DFT results

| Formula | System | Functional | Remark | Result |
|---|---|---|---|---|
| amorphous Ga-Zn mixed oxide with a molar Ga-to-Zn ratio of 5:1 | O atom (bonded to 2 Ga and 2 Zn; 3.67 Å from the defect) at interstitial H (charge -1; as a hydroxyl; nearest metals Ga at 2.4 Å, Ga at 2.6 Å, Zn at 2.6 Å, Ga at 2.7 Å and Zn at 2.9 Å) | r2SCAN | not checked against measurements; a learned potential made the glass; metals trap two of the electrons; includes a lasting rearrangement of the glass; without the cell's charged background, about 0.2 eV higher per unit of positive charge; with the core hole its sign may differ | initial-state O 1s binding-energy shift (relative to its element's mean in the defect-free film) 0.72 eV; initial-state O 1s binding-energy shift (relative to the same atom without the defect) 0.32 eV |
| amorphous Ga-Zn mixed oxide with a molar Ga-to-Zn ratio of 1:1 | O atom (bonded to 2 Ga and 1 Zn; 3.76 Å from the defect) at interstitial H (charge +1; as a hydroxyl; nearest metals Ga at 2.4 Å, Zn at 2.4 Å, Ga at 3.0 Å, Zn at 3.1 Å and Zn at 3.5 Å) | r2SCAN | not checked against measurements; a learned potential made the glass; without the cell's charged background, about 0.2 eV higher per unit of positive charge; with the core hole its sign may differ | initial-state O 1s binding-energy shift (relative to its element's mean in the defect-free film) 0.18 eV; initial-state O 1s binding-energy shift (relative to the same atom without the defect) 0.07 eV |
| amorphous Ga-Zn mixed oxide with a molar Ga-to-Zn ratio of 1:2 | O atom (bonded to 2 Ga and 1 Zn; 2.87 Å from the defect) at an O vacancy holding one H (charge -1; as H on metal; the missing O was bonded to 1 Ga and 2 Zn; nearest metals Zn at 1.5 Å, Ga at 1.6 Å, Zn at 1.9 Å, Ga at 3.2 Å and Zn at 3.2 Å) | r2SCAN | not checked against measurements; a learned potential made the glass; metals trap two of the electrons, and in HSE06 such forms are almost never as stable as charge +1; without the cell's charged background, about 0.2 eV higher per unit of positive charge; with the core hole its sign may differ | initial-state O 1s binding-energy shift (relative to its element's mean in the defect-free film) -0.13 eV; initial-state O 1s binding-energy shift (relative to the same atom without the defect) -0.20 eV |
| amorphous In-Ga-Zn oxide (In:Ga:Zn = 3:2:1) | O atom (bonded to 2 In, 1 Ga and 1 Zn; 3.47 Å from the defect) at an O vacancy holding one H (charge -1; as H on metal; the missing O was bonded to 2 In, 1 Ga and 1 Zn; nearest metals Ga at 1.9 Å, Zn at 2.1 Å, In at 2.2 Å, In at 2.4 Å and In at 3.6 Å) | r2SCAN | not checked against measurements; a learned potential made the glass; it may ionize in a larger cell; metals trap two of the electrons, and in HSE06 such forms are almost never as stable as charge +1; without the cell's charged background, about 0.2 eV higher per unit of positive charge; with the core hole its sign may differ | initial-state O 1s binding-energy shift (relative to its element's mean in the defect-free film) -0.20 eV; initial-state O 1s binding-energy shift (relative to the same atom without the defect) -0.12 eV |
| amorphous In-Zn mixed oxide with a molar In-to-Zn ratio of 5:1 | O atom (bonded to 2 In and 1 Zn; 3.56 Å from the defect) at interstitial H (charge -1; as a hydroxyl; nearest metals Zn at 2.2 Å, In at 2.4 Å, In at 2.5 Å, In at 2.7 Å and In at 3.1 Å) | r2SCAN | not checked against measurements; a learned potential made the glass; the structure isn't a minimum in HSE06; it may ionize in a larger cell; metals trap two of the electrons, and in HSE06 such forms are almost never as stable as charge +1; includes a lasting rearrangement of the glass; without the cell's charged background, about 0.2 eV higher per unit of positive charge; with the core hole its sign may differ | initial-state O 1s binding-energy shift (relative to its element's mean in the defect-free film) -0.29 eV; initial-state O 1s binding-energy shift (relative to the same atom without the defect) -0.11 eV |
| amorphous Ga-Zn oxide (Ga:Zn = 1:5) | O atom (bonded to 4 Zn; 2.90 Å from the defect) at interstitial H (charge -1; as H on metal; nearest metals Zn at 1.7 Å, Ga at 1.8 Å, Zn at 2.2 Å, Zn at 3.0 Å and Zn at 3.1 Å) | r2SCAN | not checked against measurements; a learned potential made the glass; usually not the lowest form at this charge; without the cell's charged background, about 0.2 eV higher per unit of positive charge; with the core hole its sign may differ | initial-state O 1s binding-energy shift (relative to its element's mean in the defect-free film) -0.10 eV; initial-state O 1s binding-energy shift (relative to the same atom without the defect) -0.26 eV |
| a-InGaZnO (In:Ga:Zn = 2:3:1) | O vacancy holding two H (charge +2) | r2SCAN | not checked against measurements; a learned potential made the glass; without the cell's charged background, about 0.2 eV higher per unit of positive charge; with the core hole its sign may differ; some sites include a lasting rearrangement of the glass | initial-state O 1s binding-energy shift (averaged over the O other than a hydroxyl's within 4 Å of the defect, relative to the same atoms without it, mean over 8 sites) 0.20 eV; initial-state O 1s binding-energy shift (averaged over the O other than a hydroxyl's within 4 Å of the defect, relative to the same atoms without it, lowest of 8 sites) 0.02 eV; initial-state O 1s binding-energy shift (averaged over the O other than a hydroxyl's within 4 Å of the defect, relative to the same atoms without it, highest of 8 sites) 0.28 eV |
| amorphous In-Zn mixed oxide with a molar In-to-Zn ratio of 1:2 | O atom (bonded to 1 In and 3 Zn; 2.95 Å from the defect) at interstitial H (charge +1; as a hydroxyl; nearest metals Zn at 2.5 Å, Zn at 2.5 Å, Zn at 2.7 Å, Zn at 2.7 Å and In at 2.8 Å) | r2SCAN | not checked against measurements; a learned potential made the glass; without the cell's charged background, about 0.2 eV higher per unit of positive charge; with the core hole its sign may differ | initial-state O 1s binding-energy shift (relative to its element's mean in the defect-free film) 0.03 eV; initial-state O 1s binding-energy shift (relative to the same atom without the defect) -0.04 eV |
| amorphous In-Ga-Zn oxide (In:Ga:Zn = 1:1:2) | O atom (bonded to 1 Ga and 2 Zn; 3.29 Å from the defect) at an O vacancy (charge 0; the missing O was bonded to 1 Ga and 2 Zn; nearest metals Zn at 1.6 Å, Ga at 1.6 Å, Zn at 2.1 Å, Zn at 3.3 Å and Ga at 3.3 Å) | r2SCAN | not checked against measurements; a learned potential made the glass; includes a lasting rearrangement of the glass; with the core hole its sign may differ | initial-state O 1s binding-energy shift (relative to its element's mean in the defect-free film) 0.01 eV; initial-state O 1s binding-energy shift (relative to the same atom without the defect) 0.23 eV |
| a-InGaZnO (In:Ga:Zn = 3:1:2) | O atom (bonded to 2 In and 2 Zn; 3.80 Å from the defect) at an O vacancy holding two H (charge +2; as one H on metal and a hydroxyl; the missing O was bonded to 4 In; nearest metals In at 2.1 Å, In at 2.3 Å, In at 2.3 Å, In at 2.6 Å and Ga at 3.5 Å) | r2SCAN | not checked against measurements; a learned potential made the glass; without the cell's charged background, about 0.2 eV higher per unit of positive charge; with the core hole its sign may differ | initial-state O 1s binding-energy shift (relative to its element's mean in the defect-free film) 0.12 eV; initial-state O 1s binding-energy shift (relative to the same atom without the defect) -0.06 eV |
| a-InGaZnO$_{4}$ cooled at a rate of 270 × 10¹² K/s | O atom (bonded to 2 In and 2 Zn; 2.42 Å from the defect) at an O vacancy with one H 2.7 Å away (charge -1; as H on metal; the missing O was bonded to 1 In, 1 Ga and 1 Zn; the metals nearest to the vacant site are In at 1.3 Å, Ga at 1.6 Å, Zn at 2.7 Å, In at 3.1 Å and Ga at 3.4 Å) | r2SCAN | not checked against measurements; a learned potential made the glass; metals trap two of the electrons, and in HSE06 such forms are almost never as stable as charge +1; without the cell's charged background, about 0.2 eV higher per unit of positive charge; with the core hole its sign may differ | initial-state O 1s binding-energy shift (relative to its element's mean in the defect-free film) 0.29 eV; initial-state O 1s binding-energy shift (relative to the same atom without the defect) 0.10 eV |
| a-InGaZnO (In:Ga:Zn = 1:1:4) | O atom (neighbours Ga at 1.87 Å (which has 4 O), Zn at 1.96 Å (4 O), In at 2.07 Å (4 O); 3.14 Å from the defect) at interstitial H (charge -1; as H on metal; nearest metals Zn at 1.9 Å, In at 1.9 Å, Zn at 2.2 Å, Zn at 2.5 Å and Zn at 3.2 Å) | r2SCAN | not checked against measurements; a learned potential made the glass; usually not the lowest form at this charge; includes a lasting rearrangement of the glass; without the cell's charged background, about 0.2 eV higher per unit of positive charge; with the core hole its sign may differ | initial-state O 1s binding-energy shift (relative to its element's mean in the defect-free film) -0.09 eV; initial-state O 1s binding-energy shift (relative to the same atom without the defect) -0.56 eV |
| amorphous In-Zn oxide (In:Zn = 1:5) | O atom (bonded to 4 Zn; 3.19 Å from the defect) at an O vacancy holding two H (charge +2; as one H on metal and a hydroxyl; the missing O was bonded to 2 In and 2 Zn; nearest metals Zn at 1.9 Å, Zn at 1.9 Å, In at 2.6 Å, In at 2.9 Å and Zn at 3.3 Å) | r2SCAN | not checked against measurements; a learned potential made the glass; without the cell's charged background, about 0.2 eV higher per unit of positive charge; with the core hole its sign may differ | initial-state O 1s binding-energy shift (relative to its element's mean in the defect-free film) 0.02 eV; initial-state O 1s binding-energy shift (relative to the same atom without the defect) -0.06 eV |
| amorphous In-Zn mixed oxide with a molar In-to-Zn ratio of 2:1 | O atom (bonded to 4 In; 3.92 Å from the defect) at an O vacancy holding one H (charge -1; as H on metal; the missing O was bonded to 2 In and 1 Zn; nearest metals In at 1.4 Å, In at 2.0 Å, Zn at 3.1 Å, Zn at 3.2 Å and In at 3.7 Å) | r2SCAN | not checked against measurements; a learned potential made the glass; metals trap two of the electrons, and in HSE06 such forms are almost never as stable as charge +1; includes a lasting rearrangement of the glass; without the cell's charged background, about 0.2 eV higher per unit of positive charge; with the core hole its sign may differ | initial-state O 1s binding-energy shift (relative to its element's mean in the defect-free film) 0.14 eV; initial-state O 1s binding-energy shift (relative to the same atom without the defect) 0.02 eV |
| a-InGaZnO (In:Ga:Zn = 5:1:6) | O atom (bonded to 1 In and 3 Zn; 3.59 Å from the defect) at interstitial H (charge +1; as a hydroxyl; nearest metals In at 2.4 Å, Zn at 2.5 Å, In at 2.6 Å, In at 2.7 Å and In at 3.0 Å) | r2SCAN | not checked against measurements; a learned potential made the glass; without the cell's charged background, about 0.2 eV higher per unit of positive charge; with the core hole its sign may differ | initial-state O 1s binding-energy shift (relative to its element's mean in the defect-free film) -0.20 eV; initial-state O 1s binding-energy shift (relative to the same atom without the defect) 0.03 eV |
| amorphous In-Ga mixed oxide with a molar In-to-Ga ratio of 1:5 | O atom (bonded to 3 Ga; 2.76 Å from the defect) at interstitial H (charge -1; as H on metal; nearest metals Ga at 1.5 Å, Ga at 2.7 Å, Ga at 2.9 Å, In at 3.2 Å and Ga at 3.3 Å) | r2SCAN | not checked against measurements; a learned potential made the glass; usually not the lowest form at this charge; includes a lasting rearrangement of the glass; without the cell's charged background, about 0.2 eV higher per unit of positive charge; with the core hole its sign may differ | initial-state O 1s binding-energy shift (relative to its element's mean in the defect-free film) 0.30 eV; initial-state O 1s binding-energy shift (relative to the same atom without the defect) -0.06 eV |